formula; system; functional; remark; result
amorphous SiO2 with 4.1 OH per nm²; "reaction O-H* + MoCl5 → O-MoCl4* + HCl at a full inhibitor layer of bis(dimethylamino)dimethylsilane (bound by SiMe2(NMe2)2 + H* → SiC4H12N* + C2H7N; 2.1 per nm²), 1.45 nm² cell"; optB88-vdW//r²SCAN+rVV10; "not checked against measurements; one patch of a glass that a learned potential made; the slab has a lower form"; "ETS − E(separated reactants) 0.13 eV; activation energy from the adsorbed state 1.16 eV; shift of the transition-state energy by the inhibitor, inhibited less uninhibited surface, each at its best site 0.75 eV; reaction energy from the separated reactants to the adsorbed products 0.07 eV; reaction energy from the separated reactants to the separated products 0.10 eV"
a-Si3N4 with 4.3 NH2/nm² and 4.3 NH/nm²; "reaction [C11H19O2]* + HfCl4 → Cl* + [C11H19O2]HfCl3 at a full inhibitor layer of 2,2,6,6-tetramethyl-3,5-heptanedione (enol) (bound by Hthd + NH2* → C11H19O2* + NH3; 1.7 per nm²), less one molecule per cell,, in-plane cell area 1.16 nm²"; optB88-vdW//r²SCAN+rVV10; "not checked against measurements; its edge-sharing tetrahedra may be unusually reactive; one patch of a glass that a learned potential made; the reference layer relaxed to a lower form; the slab has a lower form"; "ETS − E(separated reactants) 0.49 eV; activation energy from the adsorbed state 2.49 eV; reaction energy from the separated reactants to the adsorbed products -1.48 eV; reaction energy from the separated reactants to the separated products -0.28 eV"
bare W(110); "reaction MoOCl4 → MoOCl3* + Cl* at a full inhibitor layer of (dimethylamino)trimethylsilane (bound by SiMe3(NMe2) → SiC5H14N* + ½ H2; 2.0 per nm²), 1.48 nm² cell"; rev-vdW-DF2//r²SCAN+rVV10; "not checked against measurements; the inhibitors move aside, over an unknown barrier"; "ETS − E(separated reactants) -3.56 eV; activation energy from the adsorbed state 0.48 eV"
Ru(0001) (clean surface); "reaction HfCp(NMe2)3 → C11H22HfN3* + H* (by C-H scission; HfCp(NMe2)3 = (cyclopentadienyl)tris(dimethylamido)hafnium) at a full inhibitor layer of ethanethiol (bound by EtSH → C2H5S* + ½ H2; 6.3 per nm²), less one molecule per cell,, in-plane cell area 1.57 nm²"; rev-vdW-DF2//r²SCAN+rVV10; "not checked against measurements; an unconfirmed saddle; the inhibitors move aside, over an unknown barrier"; "ETS − E(separated reactants) 1.49 eV; activation energy from the adsorbed state 2.09 eV; shift of the transition-state energy by the inhibitor, inhibited less uninhibited surface, each at its best site 3.82 eV"
amorphous Al2O3 surface with an OH density of 7.2 nm⁻²; "reaction [C2H5O]* + Mo(CO)6 → [C2H5O]Mo(CO)5* + CO at a full inhibitor layer of ethanol (bound by EtOH + OH* → C2H5O* + H2O; 5.4 per nm²), in-plane cell area 1.11 nm²"; optB88-vdW//r²SCAN+rVV10; "not checked against measurements; one patch of a glass that a learned potential made; the slab has a lower form"; "ETS − E(separated reactants) 0.95 eV; activation energy from the adsorbed state 1.71 eV; reaction energy from the separated reactants to the adsorbed products 0.98 eV; reaction energy from the separated reactants to the separated products 1.00 eV"
bare TiN(100); "reaction RuO4 → RuO3* + O* at a full inhibitor layer of CF3COOH (bound by CF3COOH → C2O2F3* + ½ H2; 5.6 per nm²), less one molecule per cell,, 1.78 nm² cell"; r²SCAN+rVV10; not checked against measurements; "ETS − E(separated reactants) -3.35 eV; activation energy from the adsorbed state 0.94 eV; shift of the transition-state energy by the inhibitor, inhibited less uninhibited surface, each at its best site 3.63 eV; reaction energy from the separated reactants to the adsorbed products -3.63 eV"